DFT results

- gas-phase dissociation CoCp(SMe2)⁺ → CoCp⁺ + Me2S: ωB97M-V//ωB97X-D3(BJ) (remark: not checked against measurements) 0 K dissociation energy 2.22 eV